{"formula": "tetragonal intermetallic Y3NiAg2", "sg": "P4/mmm", "xc": "DFT-HSE06", "formation energy [eV per atom]": -0.3}
{"formula": "monoclinic Si4Ge2SnC", "sg": "Cm", "xc": "PET-OMat-S (machine-learned potential)", "formation energy [eV per atom]": 0.4}